Simulation summary

## nickel interstitial in amorphous GeO₂, charge: 0, configurational average over supercells
HSE06 on r2SCAN geometries results
remark: not checked against measurements; a learned potential made the glass; charge or spin leaves the guest in some cells; an electronic state is unsure
migration energy barrier to a distance of 10 Å, referenced to the lowest site: 2.48 eV

## F dopant at the O site of amorphous In-Ga-O with cation ratio In:Ga = 1:2, in place of an O atom that had three Ga nearest neighbors at 1.86, 1.87 and 2.06 Å
HISS results
remark: a learned potential made the glass; not checked against measurements; one site in one model
Fermi level, counted upwards from the conduction band minimum, at which the ion takes two electrons and parts into a neutral O vacancy and a distant ion (charge +1): 0.47 eV

## A-lanthana, Co substituting for La, spin-polarized, total moment 3 μB at charge state -1 and 2 μB at charge state -2, not the lowest-energy structure but a metastable one at charge state -1
r2SCAN results
remark: it has rearranged away from the named sites
mass-weighted structural difference ΔQ = (Σ mi ΔR_i²)^½ between charge states -1 and -2: 2.70 amu^½ Å
peak atomic displacement for the -1/-2 charge-state pair: 0.22 angstrom

## amorphous In-Ga oxide (In:Ga = 1:5), O atom (bonded to 1 In and 2 Ga; 3.28 Å from the defect) at an O vacancy (charge +2; the missing O was bonded to 3 Ga; nearest metals Ga at 1.4 Å, Ga at 2.2 Å, Ga at 2.4 Å, Ga at 3.4 Å and Ga at 3.5 Å)
HSE06 on r2SCAN geometries results
remark: such values missed their lab check; a learned potential made the glass; the structure isn't a minimum in HSE06; includes a lasting rearrangement of the glass
¹⁷O quadrupole coupling constant (C_Q): 5.96 MHz